Simulation summary

Q: What does HSE06 give for CsNaZnS$_{2}$ (space group C2/c)?
A: The lowest optical phonon frequency at Γ (imaginary shown as negative) is 31.72 1/cm.

Task: estimate the MACE-MPA-0 (machine-learned potential) result for BaSb2O6 (space group P4/mmm).
Answer: lowest optical phonon frequency at Γ (imaginary shown as negative) 65.76 1/cm

Task: estimate the r2SCAN result for Hg$_{2}$PtCu$_{3}$ (space group P$\bar{3}$m1).
Answer: lowest optical phonon frequency at Γ (imaginary shown as negative) 56.98 1/cm

Task: estimate the PBEsol result for HfTa$_{2}$N (space group P4/nmm).
Answer: lowest optical phonon frequency at Γ (imaginary shown as negative) 71.15 1/cm, e-ph resistivity at room temperature (I ∥ ab) 24.95 μΩ-cm, phonon contribution to the c-axis resistivity at room temperature 44.89 μΩ-cm, electron-phonon coupling parameter 0.525 and mean free path of electrons at room temperature 4.220 nm

Q: What does HSE06 give for TaNbCo$_{3}$Cu (space group R3m) (ε$_{biax}$ = -1.5% in the (0001) plane)?
A: The lowest optical phonon frequency at Γ (imaginary shown as negative) is -78.34 1/cm.

Q: What does PBEsol give for Hf$_{2}$ZrNbN$_{4}$ (space group P3m1)?
A: The lowest optical phonon frequency at Γ (imaginary shown as negative) is 100.8 1/cm, the e-ph resistivity at room temperature (I ∥ ab) is 97.94 μΩ-cm, the phonon contribution to the c-axis resistivity at room temperature is 15.51 μΩ-cm, the electron-phonon coupling parameter is 0.530 and the mean free path of electrons at room temperature is 4.619 nm.

Q: What does optB88-vdW give for H$_{6}$O$_{2}$ICl (space group R3m) (ε$_{biax}$ = -1% in the (0001) plane) (remark: doubtful: it relaxed to a cell whose proportions differ from the given one's by over 8%)?
A: The lowest optical phonon frequency at Γ (imaginary shown as negative) is 87.37 1/cm.

Task: estimate the LDA result for L12 PdCu3 (space group Pm-3m) (at 1.5 GPa).
Answer: lowest optical phonon frequency at Γ (imaginary shown as negative) 158.1 1/cm